First-principles data

According to r2SCAN meta-GGA, Cr migration by the interstitial mechanism in rhombohedral LaAlO3 [R-3c] (path: the lowest for long-range travel, charge +2) (remark: rough, as the host's stress is far from linear; a rival form or path lies close; the supercell may bias an open shell's anisotropy; it may have changed its form; not checked against measurements) has a lowest migration barrier over all orientations with uniaxial stress along [100] giving -1% strain of 2.038 eV and a lowest migration barrier over all orientations with uniaxial stress along [100] giving +1% strain of 1.767 eV.